Crystal; Symmetry; Functional; Result
MgHgSn2As4; #82; Boltzmann equation in r2SCAN+rVV10; "share of the lattice thermal conductivity that is tunnelling between modes at 300 K by the Boltzmann equation in r2SCAN 2.80 %; ratio of the best direction's lattice thermal conductivity to the worst's at 300 K by the Boltzmann equation in r2SCAN 1.23; lattice thermal conductivity in its worst direction at 300 K by the Boltzmann equation in r2SCAN 2.09 W/(m K); mean width of the phonons, as a share of their frequency, at 300 K by the Boltzmann equation in r2SCAN 1.88 %; mean lattice thermal conductivity in r2SCAN with dispersion forces at 300 K 2.41 W/(m K)"
RbBaSb; Pnma; Boltzmann equation in r2SCAN; "share of the lattice thermal conductivity that is tunnelling between modes at 300 K by the Boltzmann equation in r2SCAN 26.00 %; ratio of the best direction's lattice thermal conductivity to the worst's at 300 K by the Boltzmann equation in r2SCAN 1.06; lattice thermal conductivity in its worst direction at 300 K by the Boltzmann equation in r2SCAN 0.56 W/(m K); mean width of the phonons, as a share of their frequency, at 300 K by the Boltzmann equation in r2SCAN 4.20 %; mean lattice thermal conductivity in r2SCAN at 300 K 0.58 W/(m K)"
BeSnP2; #33; Boltzmann equation in r2SCAN; "share of the lattice thermal conductivity that is tunnelling between modes at 300 K by the Boltzmann equation in r2SCAN 0.27 %; ratio of the best direction's lattice thermal conductivity to the worst's at 300 K by the Boltzmann equation in r2SCAN 1.05; lattice thermal conductivity in its worst direction at 300 K by the Boltzmann equation in r2SCAN 31.22 W/(m K); mean width of the phonons, as a share of their frequency, at 300 K by the Boltzmann equation in r2SCAN 0.28 %; mean lattice thermal conductivity at 300 K by the Boltzmann equation in r2SCAN 31.81 W/(m K); mean lattice thermal conductivity in r2SCAN at 300 K in grains of 20 nm 3.32 W/(m K)"
CsInSi7Te12; #1; Boltzmann equation in r2SCAN; "share of the lattice thermal conductivity that is tunnelling between modes at 300 K by the Boltzmann equation in r2SCAN 56.75 %; ratio of the best direction's lattice thermal conductivity to the worst's at 300 K by the Boltzmann equation in r2SCAN 1.13; lattice thermal conductivity in its worst direction at 300 K by the Boltzmann equation in r2SCAN 0.15 W/(m K); mean width of the phonons, as a share of their frequency, at 300 K by the Boltzmann equation in r2SCAN 6.18 %; mean lattice thermal conductivity in r2SCAN at 300 K 0.16 W/(m K)"
AgGa2Si2As5; Cc; Boltzmann equation in r2SCAN; "share of the lattice thermal conductivity that is tunnelling between modes at 300 K by the Boltzmann equation in r2SCAN 1.91 %; ratio of the best direction's lattice thermal conductivity to the worst's at 300 K by the Boltzmann equation in r2SCAN 1.28; lattice thermal conductivity in its worst direction at 300 K by the Boltzmann equation in r2SCAN 7.29 W/(m K); mean width of the phonons, as a share of their frequency, at 300 K by the Boltzmann equation in r2SCAN 0.70 %; mean lattice thermal conductivity at 300 K by the Boltzmann equation in r2SCAN 8.07 W/(m K); mean lattice thermal conductivity in r2SCAN at 300 K in grains of 50 nm 2.5 W/(m K)"
Hg2As3P; #4; Boltzmann equation in r2SCAN; "share of the lattice thermal conductivity that is tunnelling between modes at 300 K by the Boltzmann equation in r2SCAN 17.00 %; mean width of the phonons, as a share of their frequency, at 300 K by the Boltzmann equation in r2SCAN 3.70 %; mean lattice thermal conductivity at 300 K by the Boltzmann equation in r2SCAN 0.60 W/(m K)"
ZnTeO4; P2/c; Boltzmann equation in r2SCAN; "share of the lattice thermal conductivity that is tunnelling between modes at 300 K by the Boltzmann equation in r2SCAN 4.64 %; ratio of the best direction's lattice thermal conductivity to the worst's at 300 K by the Boltzmann equation in r2SCAN 1.50; lattice thermal conductivity in its worst direction at 300 K by the Boltzmann equation in r2SCAN 5.39 W/(m K); mean width of the phonons, as a share of their frequency, at 300 K by the Boltzmann equation in r2SCAN 1.69 %; mean lattice thermal conductivity at 300 K by the Boltzmann equation in r2SCAN 6.29 W/(m K)"
InGaTe2; Cm; Boltzmann equation in r2SCAN+rVV10; "share of the lattice thermal conductivity that is tunnelling between modes at 300 K by the Boltzmann equation in r2SCAN 1.38 %; ratio of the best direction's lattice thermal conductivity to the worst's at 300 K by the Boltzmann equation in r2SCAN 6.83; lattice thermal conductivity in its worst direction at 300 K by the Boltzmann equation in r2SCAN 0.89 W/(m K); mean width of the phonons, as a share of their frequency, at 300 K by the Boltzmann equation in r2SCAN 1.01 %; mean lattice thermal conductivity at 300 K by the Boltzmann equation in r2SCAN 3.21 W/(m K)"